Calculated properties

## Zn2PbSn (Pm, No. 6), (001) biaxial strain, ε = -1%
PBEsol results
density of states within about 0.2 eV of the Fermi level: 0.402 states/eV per atom
mean Fermi velocity: 11.16 10⁵ m/s

## LuPb2AsS6 (P4/mmm)
revTPSS results
density of states within about 0.2 eV of the Fermi level: 0.703 states/eV per atom

## InB3N2P2 (P3m1)
rev-vdW-DF2 results
density of states within about 0.2 eV of the Fermi level: 0.224 states/eV per atom

## Fe3PdN (Pm-3m)
PBE results
density of states within about 0.2 eV of the Fermi level: 0.841 states/eV per atom
spin polarisation near the Fermi level: -68.70 %
largest spin moment on one atom: 2.613 μB
Drude plasma energy (mean over directions): 3.771 eV
resistivity times mean free path, ρλ (mean over directions): 10.81 10⁻¹⁶ Ω m²

## CoNiIn (P3m1), +2% biaxial strain in the (0001) plane
PBE results
density of states within about 0.2 eV of the Fermi level: 0.998 states/eV per atom
spin polarisation near the Fermi level: -47.81 %
largest spin moment on one atom: 1.100 μB

## Ni2PdIn3 (Cmmm, No. 65), P = 12 GPa
LDA results
density of states within about 0.2 eV of the Fermi level: 0.454 states/eV per atom

## Ni2GeSi (Pmm2)
r2SCAN+rVV10 results
density of states within about 0.2 eV of the Fermi level: 0.437 states/eV per atom
mean Fermi velocity: 5.681 10⁵ m/s

## Au6InSn (P4/mmm, No. 123)
LDA results
density of states within about 0.2 eV of the Fermi level: 0.335 states/eV per atom